Within r2SCAN + harmonic transition-state theory, Ge_2O≡Ge dangling bond near the Ge(001)/HfO2 interface (0.4 Å into the Ge from interface 2, the lower (001) face of Ge against HfO2, total charge 0, reaction: Ge-H → bare Ge + H on a nearby anion) (remark: one path at one site in one model; only H's modes are counted; no tunnelling; not checked against measurements) is found to have a forward-rate isotope ratio, H over D, at T = 125 °C of 2.4, a forward-rate isotope ratio, H over D, at T = 400 °C of 1.8, a hydrogen/deuterium rate ratio of the back reaction at 125 °C of 4.8 and a hydrogen/deuterium rate ratio of the back reaction at 400 °C of 2.6. An O atom (bonded to 2 Ga and 1 Zn; 3.56 Å from the defect) at an O vacancy (charge +2; the missing O was bonded to 2 Ga and 2 Zn; nearest metals Ga at 2.1 Å, Zn at 2.2 Å, Ga at 2.4 Å, Ga at 3.5 Å and Zn at 3.5 Å) in amorphous Ga-Zn-O with Ga:Zn = 2:1 was studied in LAK on r2SCAN geometries (remark: such values missed their lab check; a learned potential made the glass; includes a lasting rearrangement of the glass), where its C_Q(¹⁷O) equals 5.77 MHz. Within r2SCAN with semicore states, an O atom (bonded to 2 In and 1 Ga at 1.90 to 2.14 Å) in amorphous In-Ga-O with In:Ga = 2:1 (defect-free quenched configuration #5) (remark: such values missed their lab check; a learned potential made the glass) is found to have a C_Q(¹⁷O) of 5.62 MHz. Within r2SCAN, an O atom (bonded to 3 Ga; 2.71 Å from the defect) at an O vacancy holding two H (charge +2; as one H on metal and a hydroxyl; the missing O was bonded to 2 Ga and 1 Zn; nearest metals Ga at 1.8 Å, Ga at 2.1 Å, Zn at 2.5 Å, Ga at 2.9 Å and Ga at 3.1 Å) in amorphous Ga-Zn oxide (Ga:Zn = 5:1) (remark: not checked against measurements; a learned potential made the glass; without the cell's charged background, about 0.2 eV higher per unit of positive charge; with the core hole its sign may differ) is found to have an initial-state chemical shift of the O 1s binding energy from its mean in the defect-free film of 0.65 eV and an O 1s BE shift (initial state only, same atom, defective minus pristine) of 0.06 eV. Within r2SCAN with HSE06 band edges, lead on the scandium site (Pb_Sc) in ordered Sc0.125Al0.875N [Cm] (ordered alloy) (remark: this method missed its lab check) is found to have a highest stable charge state of 1 e and a minimum stable charge state of -1 e. Within PBEsol, the band of the C-H stretch of CH bonded to two C and Ru (5 modes per cell) at the reacting site after the step RuCp2 → Ru(C5H5)* + C5H5* on pristine Ir(111) (slab model with a cell area of 1.0 nm²) (remark: not checked against measurements; the product may have lower forms) is found to have an infrared intensity per cell for polarization perpendicular to the surface of 1.2 km/mol. Within RPBE//r2SCAN+rVV10, the etch step (*O)3Si(OH) + HF(g) + NH3(g) → (*O)3SiF + H2O(g) + NH3(g) (HF replacing OH, with NH3 as the proton's relay) on TMS-functionalized amorphous SiO2 with 2.1 O-TMS groups/nm² and 2.1 OH groups/nm² (initial coordination shell of the reacting Si: 4 O at 1.60, 1.61, 1.62 and 1.65 Å, scissile bond 1.62 Å, supercell area 1.45 nm²) (remark: not checked against measurements; one patch of a glass that a learned potential made; one site of one small amorphous model) is found to have an energy of the separated products relative to the separated reactants of -0.23 eV, a reaction energy from separated reactants to adsorbed products of -0.63 eV and an energy change on desorption of both gaseous product molecules of 0.40 eV. An O atom (bonded to 1 In, 1 Ga and 2 Zn; 2.83 Å from the defect) at an O vacancy with one H 2.2 Å away (charge -1; as H on metal; the missing O was bonded to 1 In, 1 Ga and 2 Zn; the metals nearest to the vacant site are Ga at 1.7 Å, Zn at 1.8 Å, Zn at 2.3 Å, In at 2.4 Å and Zn at 2.9 Å) in amorphous InGaZnO4 generated with a cooling rate of 3 K/ps was studied in r2SCAN (remark: such values missed their lab check; a learned potential made the glass; metals trap two of the electrons, and in HSE06 such forms are almost never as stable as charge +1; the sign means little, as η is near 1), where its C_Q(¹⁷O) equals -1.39 MHz and its EFG asymmetry parameter η equals 0.94. Within LAK ΔSCF on r2SCAN geometries, a Zn atom (with a share of the trapped electrons; neighbours O at 2.02, 2.02 and 2.08 Å; nearest metal Ga at 2.46 Å; 1.74 Å from the defect) at an O vacancy (charge 0; the missing O was bonded to 1 Ga and 3 Zn; nearest metals Ga at 1.4 Å, Zn at 1.7 Å, Zn at 1.8 Å, Zn at 2.5 Å and Zn at 3.5 Å) in a-InGaZnO (In:Ga:Zn = 1:3:6) (remark: not checked against measurements; a learned potential made the glass) is found to have a Zn 2p BE shift vs. mean Zn BE of the defect-free film of 0.10 eV. Within r2SCAN, Al migration by the interstitial mechanism in Mo3Si [Pm-3n] is found to have a net atomic charge of Al from Bader analysis, lowest-energy state of 1.48 e, a magnetic moment of Al in the lowest-energy state of 0 Bohr magnetons, a relaxation volume in the lowest-energy state of 22.8 Å^3, a d_min(Al-Si) in the lowest-energy configuration of 2.42 Å and a d_min(Al-Mo) in the lowest-energy configuration of 2.65 Å. Within r2SCAN with a full core hole, an O atom (neighbours Ga at 1.86 Å (which has 4 O), Ga at 1.86 Å (4 O), In at 2.13 Å (5 O)) in amorphous In-Ga-O with In:Ga = 1:5 (defect-free quenched configuration #3, spectral broadening 1 eV, measured ZnO peak used as the energy calibration standard) (remark: not checked against measurements; a learned potential made the glass) is found to have an O K-edge absorption intensity at the top of peak 1 of 2 (as a cross section) of 1.15 Mb and an O K-edge XAS intensity at the top of peak 2 of 2 (as a cross section) of 0.58 Mb. a single Re adatom on Rh(100) was studied in r2SCAN+rVV10 (remark: the adatom is metastable, as it's lower once it enters or rearranges the surface; the program warned about an electronic state), where its place-exchange energy with a surface atom equals -0.930 eV. the product complex of the gas-phase reaction Mo(N(CH3)2)4 + Si(NH2)4 → Mo(NHSi(NH2)3)(N(CH3)2)3 + HN(CH3)2 (singlet; second reactant: a molecular model of an amino group; surface modeled: silicon nitride) was studied in ωB97X-D3(BJ), where its H–N separation for the bond created by the reaction equals 1.02 Å and its Mayer bond order of the new H–N bond made by the reaction equals 0.91. Within r2SCAN, F-43m GaAs with [Sc_Ga] = 1.4×10²¹ cm⁻³ (6.25% of Ga sites) (periodic arrangement of neutral dopant atoms, cell size and shape as in the undoped r2SCAN bulk) (remark: not checked against measurements) is found to have a computed band gap change due to dopant-induced lattice strain alone of -0.136 eV. Al-doped wurtzite CdS (P6₃mc) with Al on 2.78% of the Cd sites (5.5×10²⁰ cm⁻³) (non-SOC calculation, ordered array of charge-neutral dopants, undoped r2SCAN+rVV10 cell parameters) was studied in r2SCAN (remark: the same calculation in HSE06 missed its lab check), where its Moss–Burstein shift from rigid-band filling of the pure host to the same electron concentration equals 1.090 eV, its electron optical mass (pristine host, rigid-band model, same carrier concentration) equals 0.375 mₑ and its bare plasma energy for the same number of electrons in the rigid bands of the undoped host equals 1.43 eV. An ordered alloy with Se on 1 of 16 W sites in W [Im-3m] (neutral W15Se cell of symmetry Pm-3m) was studied in PBEsol, where its average lattice parameter a referred to the host unit cell equals 3.153 Å.